Simulation summary

| Compound | Symmetry | Case | Theory | Remark | Result |
|---|---|---|---|---|---|
| tetragonal (P42/nmc) Hf0.5Zr0.5O2 with Y on 6.25% of the cation sites and compensating vacancies on 1.56% of the O sites | - | stress-free, one quasi-random Hf15Zr15Y2O63 cell | r²SCAN+rVV10 | - | volume per cation site 33.38 Å³ |
| bare Mo(110) surface | - | reaction [C6H5N]H* + ZnEt2 → [C6H5N]ZnEt* + C2H6 (ZnEt2 = diethylzinc) at a full inhibitor layer of aniline (bound by aniline → C6H6N* + ½ H2; 2.6 per nm²), 1.54 nm² surface unit cell, gas-phase pressure of 10 Pa | transition-state theory on r²SCAN+rVV10 | not checked against measurements; with estimated vibrations | log10 of the net rate per site in s⁻¹, ignoring competing reactions (150 °C) -7.8; log10 of the net rate per site in s⁻¹, ignoring competing reactions (250 °C) -6.3; log10 of the net rate per site in s⁻¹, ignoring competing reactions (350 °C) -5.2 |
| model native oxide of Cu: Cu₂O(100), bridging OH coverage 5.6 per nm² | - | reaction OH* + BuPO3H2 → O2P(OH)Bu* + H2O (BuPO3H2 = butylphosphonic acid), 1.43 nm² periodic slab model | optB88-vdW//r²SCAN+rVV10 | not checked against measurements | reaction energy (from the separated reactants to the adsorbed products) -1.08 eV; reaction energy (from the separated reactants to the separated products) -0.97 eV; reaction energy (from the separated reactants to the separated products, with the surface annealed) -1.17 eV; desorption energy of the gaseous product 0.10 eV |
| interstitial H in amorphous In-Zn oxide (In:Zn = 1:5) | - | charge +1, as a hydroxyl whose O is bonded to Zn at 1.99 Å, Zn at 2.04 Å, Zn at 2.16 Å, with the next O 1.54 Å from H | r2SCAN meta-GGA | a learned potential made the glass; this method's wavenumbers just missed their lab check | harmonic O-H stretch wavenumber 2589 cm-1; O-H bond length 1.024 Å; Bader charge of H 0.62 e |
| a free-standing (100) film of 8 cation layers cut from anatase (I41/amd) TiO2 | - | 2×1 cell, with 10 H2O taken up on each face per 72 Å² cell | r²SCAN+rVV10 | not checked against measurements; some molecules are loosely bound and turn easily; sensitive to the arrangement of H | magnitude of the difference between its faces' vacuum levels 0.00 eV; change in ionisation energy from the bare film (from the bulk band edge, mean of both faces) -1.03 eV |
| electron-attachment-induced fragmentation of vapor-phase GaF₃ into GaF₂⁻ and neutral F | - | - | CCSD(T)//ωB97X-D3(BJ) | not checked against measurements | thermochemical threshold energy at 0 K 2.35 eV |
| gaseous (SiMe2OMe)2O | - | name: 1,3-dimethoxytetramethyldisiloxane | ωB97M-V//ωB97X-D3(BJ) | the ion is at best metastable | O 2p share of the extra electron's orbital in the fragmented anion 74 %; C 2p share of the extra electron's orbital in the fragmented anion 18 %; root-mean-square radius of the extra electron's orbital in the fragmented anion 1.6 Å |
| underdense amorphous InGaZnO₄ of density 5.24 g/cm³ | - | In atom (bonded to 5 O; 3.81 Å from the defect) at an O vacancy holding two H (charge +2; as one H on metal and a hydroxyl; the missing O was bonded to 2 In and 1 Ga; nearest metals Ga at 1.8 Å, In at 2.3 Å, In at 2.4 Å, Ga at 3.2 Å and In at 3.4 Å) | LAK on r²SCAN geometries | such values missed their lab check, which had only other elements; a learned potential made the glass | quadrupole coupling C_Q of ¹¹⁵In 224 MHz |
| a-InGaO (In:Ga = 1:5) | - | interstitial H (charge 0; as a hydroxyl; nearest metals Ga at 2.1 Å, Ga at 2.4 Å, In at 2.7 Å, Ga at 2.7 Å and Ga at 3.3 Å) | HSE06 on r²SCAN geometries | not checked against measurements; a learned potential made the glass; this form is never the stable one in HSE06 | standard deviation of the whole ESR pattern from In, Ga and H hyperfine splittings 119.9 mT; standard deviation of the whole ESR pattern from In, Ga and H hyperfine splittings (without the nucleus that adds most) 9.0 mT; participation ratio of the spin (as a share of a cell of about 180 atoms) 0.022 |
| Ta₃B₂ | P4/mbm | - | r²SCAN + Boltzmann transport | this method missed its lab check | phonon-limited resistivity at 295 K (along a) 11.1 μΩ cm; phonon-limited resistivity at 295 K (along c) 6.51 μΩ cm; phonon-limited resistivity at 295 K (averaged over directions) 8.98 μΩ cm |
| Si-terminated IrSi(011) slab (axes b < a < c) carrying adsorbed PF₃ | - | - | optB88-vdW//rev-vdW-DF2 | the same calculation in rev-vdW-DF2 missed its lab check on binding energies | harmonic free energy of adsorption at 10 Pa (200 °C) 0.02 eV; harmonic free energy of adsorption at 10 Pa (300 °C) 0.27 eV; harmonic free energy of adsorption at 10 Pa (400 °C) 0.52 eV |
| a single Zr adatom on Ni(111) | - | - | RPBE | - | distance to the nearest Ni atom (at its lowest site) 2.34 Å; height above the clean surface's outermost atom (at its lowest site) 1.77 Å; Bader charge (at its lowest site) 1.15 e; magnitude of its Hirshfeld spin moment (at its lowest site) 0.25 μB; energy in the hcp hollow less that in the fcc hollow -0.095 eV |
| alpha-AlF3 | R-3c | O on F's site | r2SCAN meta-GGA | - | distance from the O atom to its nearest neighbour, Al (charge +1) 1.99 Å; displacement of the O atom from the lattice site (charge +1) 0.16 Å |
| aqueous H₂O₂ etch step on an oxidized Hf nitride surface (cluster Hf(OH)₃-NH₂, Hf-N bond broken, O-O bond kept) | - | 3 extra explicit H2O, [etchant] = 1 M, incoming ligand coordinates to the metal first | r²SCAN-D4/SMD//B3LYP-D4 | this method missed its lab check; includes the metal's uptake of water; the metal may hold too few waters | Gibbs energy of the reactant complex relative to the separated reactants (25 °C) -131.2 kJ/mol; Gibbs energy of the first transition state relative to the separated reactants (Hf-O forms, 25 °C) -95.0 kJ/mol; Gibbs energy of the first intermediate relative to the separated reactants (with the bond whole and a new group other than water on the metal, 25 °C) -116.5 kJ/mol; Gibbs energy of the second transition state relative to the separated reactants (2 H transfers, 25 °C) -105.1 kJ/mol; Gibbs energy of the second intermediate relative to the separated reactants (with the bond whole and a new group other than water on the metal, 25 °C) -139.2 kJ/mol; Gibbs energy of the third transition state relative to the separated reactants (Hf-O forms and 2 H transfers, 25 °C) -134.7 kJ/mol |
| WC | P-6m2 | freestanding 2.98 nm thick membrane with (0001) surface orientation, made, 21 atomic planes, both outermost planes W, [11-20] transport at 300 K | PBEsol + non-self-consistent spin-orbit coupling on rescaled r²SCAN geometries | not checked against measurements | ballistic conductance per width 12.7 G₀/nm; ballistic conductance per cross-sectional area 0.332 ×10¹⁵ S/m²; ratio to the bulk's ballistic conductance per area 1.11; ratio to the bulk's conductivity (at the same constant relaxation time) 1.08 |
| Hf₀.₅Zr₀.₅O₂ with the monoclinic P21/c structure, Al acceptors on 12.5% of the cation sublattice, O-site vacancies (3.12%) providing charge compensation | - | epitaxially strained to the (001) plane of the polar phase at 0% biaxial strain, in its own lowest-energy orientation, single Hf₁₄Zr₁₄Al₄O₆₂ SQS | r²SCAN+rVV10 | - | volume per cation site 33.70 Å³; mean in-plane stress (positive if tensile) 0.5 GPa |
| gas-phase dissociative ionization e⁻ + SiH(NMe2)3 → SiH(NMe2)2 + NMe2⁺ + 2 e⁻ | - | - | B2GP-PLYP-D3(BJ)//ωB97X-D3(BJ) | not checked against measurements; a ground state's spin is unsure; the ion is taken intact, though it has a lower isomer | thermochemical threshold energy at 0 K 12.92 eV |
| amorphous 5:1:6 indium-gallium-zinc oxide | - | O atom (bonded to 2 In and 1 Zn; to 1 In, 1 Ga and 1 Zn without the defect; 2.05 Å from the defect) at an O vacancy holding one H (charge -1; as H on metal; the missing O was bonded to 1 In, 1 Ga and 1 Zn; nearest metals In at 1.7 Å, In at 2.0 Å, In at 2.3 Å, Zn at 2.3 Å and Zn at 3.7 Å) | LAK on r²SCAN geometries | such values missed their lab check; a learned potential made the glass; the structure isn't a minimum in HSE06; metals trap two of the electrons, and in HSE06 such forms are almost never as stable as charge +1 | quadrupole coupling C_Q of ¹⁷O 3.55 MHz |
| pristine Ir(111) | - | surface Ir atom (bonded to 9 Ir, and to Mg of the adsorbate; level with the adsorbate-free surface's top heavy atom; one of 2 alike) beside intact adsorbed MgCp2, 0.98 nm⁻² coverage | r²SCAN ΔSCF on r²SCAN+rVV10 geometries | its lab check passed, but had no case like this; partly dissociated, with a bond stretched by over 18% | core-level Ir 4f7/2 binding energy (from the Fermi level, calibrated to one measured line) 60.26 eV; core-level Ir 4f7/2 binding-energy shift (relative to the substrate's own line) -0.55 eV; initial-state part of the Ir 4f7/2 shift (relative to the substrate's own line) -0.59 eV; final-state (screening) part of the Ir 4f7/2 shift (relative to the substrate's own line) 0.04 eV |
| AuAl₂ | Fm-3m | one H atom captured by the Au monovacancy, H coordination: 4 Al, incl. E_f(V_Au) vs. elemental Au, H source: H₂ gas | PBEsol on rescaled r²SCAN geometries | not checked against measurements | solution energy (without zero-point energy) 2.87 eV; solution energy (with zero-point energy from r2SCAN) 2.83 eV |
| low-cristobalite SiO₂(101) with 4.9 single silanol groups per square nanometre | - | reaction O-SiH2(NEt2)* → O-SiH2(NHEt)* + CH2=CH2 (alkene elimination; following O-H* + SiH2(NEt2)2 → O-SiH2(NEt2)* + HNEt2; the grafted Si is bonded to one O of the surface), 1.63 nm² simulation cell | ωB97M-V//r²SCAN+rVV10 | not checked against measurements | activation barrier 2.30 eV; reverse barrier (from the adsorbed products) 1.51 eV |
| freestanding HfO₂ membrane with (111) faces and 3 cation layers, derived from the polar oIII polymorph (Pca2_1) | - | polar axis along c, clean surfaces | r²SCAN+rVV10 | not checked against measurements | mean bond length of O bound to 2 cations (at the polarization's positive face) 2.04 Å; mean Bader charge of O bound to 2 cations (at the polarization's positive face) -1.30 e; mean bond length of O bound to 3 cations (at the polarization's positive face) 2.14 Å; mean Bader charge of O bound to 3 cations (at the polarization's positive face) -1.34 e; mean bond length of O bound to 4 cations (at the polarization's positive face) 2.17 Å; mean Bader charge of O bound to 4 cations (at the polarization's positive face) -1.34 e |
| gas-phase dissociative electron attachment e⁻ + YMeCl2 → YCl2⁻ + CH3 | - | - | B2GP-PLYP-D3(BJ)//ωB97X-D3(BJ) | not checked against measurements | thermochemical threshold energy at 0 K 1.26 eV |
| Si0.5Ge0.5(100)-(2×1), with one Cl on each dimer atom | - | one impact of a neutral 25 eV Ar atom, incident along the normal, aimed at a point 0.1 Å from the middle of the widest gap between the top atoms, on a line that passes 1.85 Å from Ge 1.2 Å below the top and 0.23 Å from Ge 2.5 Å below the top, slab at 0 K, depths below the host's highest atom, negative above it | r²SCAN molecular dynamics | one trajectory, not a mean | kinetic energy of the projectile (at 237.8 fs) 2.68 eV |